DFT results

formula; system; method; remark; V(r = 0.3 Å) [eV]; V(r = 0.35 Å) [eV]; V(r = 0.4 Å) [eV]; V(r = 0.45 Å) [eV]; V(r = 0.5 Å) [eV]; V(r = 0.6 Å) [eV]
single gas-phase pair of neutral Tc and Rh atoms; lowest electronic state found, relative to the separate atoms; scalar-relativistic LDA; not checked against measurements; 11310.6; 7768.3; 5370.9; 3791.0; 2768.1; 1574.9